Calculated properties

Ca2FeCo3Si2P2 (C2), under biaxial strain of -2.4% in the (001) plane / GGA-PBEsol / volume 13.5 Å³ per atom
zinc blende BeSe (F-43m) / SOGGA11 / calculated band gap 2.25 eV [measured: band gap 4.0 eV]